[r²SCAN+rVV10 on rescaled rev-vdW-DF2 geometries] single substitutional Mo impurity in the surface plane of Nb(110) (remark: the same calculation in rev-vdW-DF2 missed its lab check on pure metals): substitution energy of Mo for Nb relative to bulk Mo and bulk Nb = 0.14 eV, energy change on moving the impurity to this site from an equivalent site 4.6 Å below the surface = 0.42 eV
[RPBE on rescaled rev-vdW-DF2 geometries] Rh incorporated at one Si lattice site in the uppermost plane of the Si-terminated (111) facet of C54 TiSi2, axes a < b < c (remark: the same calculation in rev-vdW-DF2 missed its lab check on pure metals; the clean surface is partly reconstructed): substitution energy of Rh for Si relative to bulk Rh and bulk Si = 0.20 eV, energy change on moving the impurity to this site from an equivalent site 4.4 Å below the surface = -0.19 eV
[RPBE on rescaled rev-vdW-DF2 geometries] one Pd-for-Al substitution 5.8 Å deep in RuAl(100) with Al termination (remark: the same calculation in rev-vdW-DF2 missed its lab check on pure metals): substitution energy of Pd for Al relative to bulk Pd and bulk Al = 2.26 eV
[rev-vdW-DF2] F substituting for one Ti atom at a depth of 4.5 Å in Ti(0001), F relaxes off the site (remark: this method missed its lab check on pure metals; magnetic, but relaxed without spin): E_sub (F from HF(g) − ½H2(g), Ti to Ti(s)) = 0.32 eV
[r²SCAN+rVV10 on rescaled rev-vdW-DF2 geometries] Ru in place of one Al atom 4.1 Å below the Al/Co-terminated CoAl(110) surface (remark: the same calculation in rev-vdW-DF2 missed its lab check on pure metals; the slab may have a lower magnetic state; magnetic, but relaxed without spin): substitution energy of Ru for Al relative to bulk Ru and bulk Al = 3.08 eV
[rev-vdW-DF2] Ge substituting for one Pd atom at a depth of 1.9 Å in Pd(100) (remark: this method missed its lab check on pure metals): substitution energy of Ge for Pd relative to bulk Ge and bulk Pd = -1.76 eV, energy change on moving the impurity to this site from an equivalent site 3.9 Å below the surface = -0.04 eV
[r²SCAN+rVV10 on rescaled rev-vdW-DF2 geometries] W in place of one Mo atom 1.5 Å below the Si-terminated Mo3Si(110) surface (remark: the same calculation in rev-vdW-DF2 missed its lab check on pure metals): substitution energy of W for Mo relative to bulk W and bulk Mo = 0.33 eV, energy change on moving the impurity to this site from an equivalent site 4.1 Å below the surface = -0.04 eV
[BEEF-vdW on rescaled rev-vdW-DF2 geometries] single N-for-Al substitution in the terminating Al plane of NiAl(100), N relaxes off the site (remark: the same calculation in rev-vdW-DF2 missed its lab check on pure metals; the clean slab may be magnetic; metastable, as the impurity lies over 1 eV lower away from the site): E_subst for N replacing Al, with μ(N) = E(NH3, gas) − (3/2)E(H2, gas) and μ(Al) = E(solid Al) per atom = 2.66 eV
[RPBE on rescaled rev-vdW-DF2 geometries] Ni/Si-terminated NiSi(111) with one Si atom 2.5 Å below the surface replaced by In, axes b < a < c (remark: the same calculation in rev-vdW-DF2 missed its lab check on pure metals): E_subst for In replacing Si, with μ(In) = E(InH3, gas) − (3/2)E(H2, gas) and μ(Si) = E(solid Si) per atom = -0.39 eV, energy change on moving the impurity to this site from an equivalent site 4.9 Å below the surface = -0.01 eV
[RPBE on rescaled rev-vdW-DF2 geometries] Al/Sc-terminated Al3Sc(111) with one Sc atom 0.2 Å below the surface replaced by Ni (remark: the same calculation in rev-vdW-DF2 missed its lab check on pure metals): energy change on replacing one Sc with Ni (solid Sc and ferromagnetic solid Ni reservoirs) = 1.32 eV, energy change on moving the impurity to this site from an equivalent site 4.9 Å below the surface = -0.42 eV
[RPBE on rescaled rev-vdW-DF2 geometries] phosphorus incorporated at one lattice site of the silicon plane that terminates the (112) surface of tetragonal MoSi2 (remark: the same calculation in rev-vdW-DF2 missed its lab check on pure metals): E_subst for P replacing Si, with μ(P) = E(PH3, gas) − (3/2)E(H2, gas) and μ(Si) = E(solid Si) per atom = -0.22 eV, energy change on moving the impurity to this site from an equivalent site 4.4 Å below the surface = -0.44 eV
[r²SCAN+rVV10 on rescaled rev-vdW-DF2 geometries] Ta substituting for one Pt atom at a depth of 2.3 Å in Pt(111) (remark: the same calculation in rev-vdW-DF2 missed its lab check on pure metals): substitution energy of Ta for Pt relative to bulk Ta and bulk Pt = -4.16 eV, energy change on moving the impurity to this site from an equivalent site 4.6 Å below the surface = -0.32 eV
[BEEF-vdW on rescaled rev-vdW-DF2 geometries] Cu in place of one W atom 4.6 Å below the W(100) surface (remark: the same calculation in rev-vdW-DF2 missed its lab check on pure metals): substitution energy of Cu for W relative to bulk Cu and bulk W = 1.69 eV
[BEEF-vdW on rescaled rev-vdW-DF2 geometries] Ge-substituted θ-CuAl2(001) (Al-terminated, one Al → Ge, site depth 2.3 Å) (remark: the same calculation in rev-vdW-DF2 missed its lab check on pure metals): substitution energy of Ge for Al relative to bulk Ge and bulk Al = 0.56 eV
[r²SCAN+rVV10 on rescaled rev-vdW-DF2 geometries] Ta substituting for one Cu atom at a depth of 1.2 Å in Cu(110) (remark: the same calculation in rev-vdW-DF2 missed its lab check on pure metals): substitution energy of Ta for Cu relative to bulk Ta and bulk Cu = 1.20 eV, energy change on moving the impurity to this site from an equivalent site 3.7 Å below the surface = -0.14 eV
[RPBE on rescaled rev-vdW-DF2 geometries] one Ni-for-Si substitution 0.4 Å deep in TaSi2(10-12) with Si termination (remark: the same calculation in rev-vdW-DF2 missed its lab check on pure metals): energy change on replacing one Si with Ni (solid Si and ferromagnetic solid Ni reservoirs) = 1.04 eV, energy change on moving the impurity to this site from an equivalent site 4.2 Å below the surface = 0.08 eV
[BEEF-vdW on rescaled rev-vdW-DF2 geometries] Nb_Ni defect 0.7 Å beneath the Si-terminated (111) surface of NiSi2 (remark: the same calculation in rev-vdW-DF2 missed its lab check on pure metals): substitution energy ΔE_sub (Nb source: solid Nb, Ni sink: bulk ferromagnetic Ni) = 1.40 eV
[r²SCAN+rVV10 on rescaled rev-vdW-DF2 geometries] Nb in place of one Al atom 2.2 Å below the Al/Ir-terminated IrAl(110) surface (remark: the same calculation in rev-vdW-DF2 missed its lab check on pure metals): substitution energy of Nb for Al relative to bulk Nb and bulk Al = 1.05 eV, energy change on moving the impurity to this site from an equivalent site 4.4 Å below the surface = -0.74 eV
[RPBE on rescaled rev-vdW-DF2 geometries] As substituting for one Ir atom at a depth of 3.8 Å in Ir(100) (remark: the same calculation in rev-vdW-DF2 missed its lab check on pure metals; the real surface reconstructs, unlike this one): E_subst for As replacing Ir, with μ(As) = E(AsH3, gas) − (3/2)E(H2, gas) and μ(Ir) = E(solid Ir) per atom = 1.19 eV
[RPBE on rescaled rev-vdW-DF2 geometries] Pt_Ru defect 2.2 Å beneath the CsCl-type RuSi(110) surface with mixed Ru/Si termination (remark: the same calculation in rev-vdW-DF2 missed its lab check on pure metals): substitution energy of Pt for Ru relative to bulk Pt and bulk Ru = 0.37 eV, energy change on moving the impurity to this site from an equivalent site 4.2 Å below the surface = -0.31 eV
[r²SCAN+rVV10 on rescaled rev-vdW-DF2 geometries] one In-for-Al substitution 4.0 Å deep in Al3Ta(110) with Al termination (remark: the same calculation in rev-vdW-DF2 missed its lab check on pure metals): E_subst for In replacing Al, with μ(In) = E(InH3, gas) − (3/2)E(H2, gas) and μ(Al) = E(solid Al) per atom = -0.81 eV
[rev-vdW-DF2] one Cl-for-Si substitution 0.4 Å deep in NbSi2(10-12) with Si termination, Cl relaxes off the site (remark: this method missed its lab check on pure metals): E_sub (Cl from HCl(g) − ½H2(g), Si to Si(s)) = -1.12 eV, energy change on moving the impurity to this site from an equivalent site 4.1 Å below the surface = -3.75 eV
[rev-vdW-DF2] single N_Si defect 4.4 Å beneath the Si-terminated t-WSi2(112) surface, N relaxes off the site (remark: this method missed its lab check on pure metals): E_subst for N replacing Si, with μ(N) = E(NH3, gas) − (3/2)E(H2, gas) and μ(Si) = E(solid Si) per atom = 3.92 eV
[RPBE on rescaled rev-vdW-DF2 geometries] O in place of one Al atom 1.1 Å below the Al-terminated Al3Ti(110) surface, O relaxes off the site (remark: the same calculation in rev-vdW-DF2 missed its lab check on pure metals; metastable, as a structure with a displaced host atom lies lower): formation energy of substitutional O on the Al site relative to H2O(g) − H2(g) and Al(s) = 0.67 eV, energy change on moving the impurity to this site from an equivalent site 4.0 Å below the surface = -0.55 eV
[RPBE on r²SCAN geometries] V on Ru's site in amorphous Ru50Ta50, mean over sites (remark: not checked against measurements; a learned potential made the glass; only 2 sites gave a value): ΔE_sub, reference: bulk V, bulk Ru = 0.17 eV
[RPBE on rescaled rev-vdW-DF2 geometries] substitutional Cu at a lattice site 3.9 Å below the stepped Ru(10-15) surface (remark: the same calculation in rev-vdW-DF2 missed its lab check on pure metals): substitution energy of Cu for Ru relative to bulk Cu and bulk Ru = 0.79 eV
[rev-vdW-DF2] Ru in place of one Al atom 5.5 Å below the Al-terminated γ-TiAl(110) surface, indices of the four-atom cell (remark: this method missed its lab check on pure metals): substitution energy of Ru for Al relative to bulk Ru and bulk Al = -0.18 eV
[rev-vdW-DF2] S in place of one Ni atom 4.0 Å below the ferromagnetic Ni(111) surface (remark: this method missed its lab check on pure metals): substitutional formation energy (S from H2S(g) − H2(g), Ni to ferromagnetic solid Ni) = 0.29 eV
[RPBE on rescaled rev-vdW-DF2 geometries] Zn in place of one Rh atom 0.2 Å below the Al/Rh-terminated RhAl(110) surface (remark: the same calculation in rev-vdW-DF2 missed its lab check on pure metals): substitution energy of Zn for Rh relative to bulk Zn and bulk Rh = 1.09 eV, energy change on moving the impurity to this site from an equivalent site 4.3 Å below the surface = -1.46 eV
[r²SCAN+rVV10 on rescaled rev-vdW-DF2 geometries] S substituting for one Mo atom at a depth of 2.1 Å in Mo(110) (remark: the same calculation in rev-vdW-DF2 missed its lab check on pure metals): formation energy of substitutional S on the Mo site relative to H2S(g) − H2(g) and Mo(s) = 1.49 eV, energy change on moving the impurity to this site from an equivalent site 4.4 Å below the surface = 0.14 eV
[r2SCAN meta-GGA] copper in place of an titanium atom in amorphous Ti47N33O20, mean over sites (remark: not checked against measurements; a learned potential made the glass): ΔE_sub, reference: bulk Cu, bulk Ti = 3.39 eV
[RPBE on rescaled rev-vdW-DF2 geometries] Br in place of one Zr atom 4.6 Å below the Si-terminated ZrSi2(021) surface, axes c < a < b, Br relaxes off the site (remark: the same calculation in rev-vdW-DF2 missed its lab check on pure metals; a host atom moved far off its site): E_sub (Br from HBr(g) − ½H2(g), Zr to Zr(s)) = 5.79 eV